{"formula": "hydroxyl-covered wurtzite ZnO(0001) bearing 5.6 μ-OH per nm²", "case": "etch step *Zn + *OH + HF(g) + H2O(g) → *Zn-F + H2O(g) + H2O(g) (HF turning OH into H2O, with H2O as the proton's relay), lateral cell size: 1.08 nm²", "xc": "r2SCAN+rVV10", "remark": "other bonds change too; the polar slab has an unscreened field; the saddle covers only a later part of the step", "O-Zn distance at the transition state (a bond that the reaction breaks, longest of 3) [Å]": 3.82}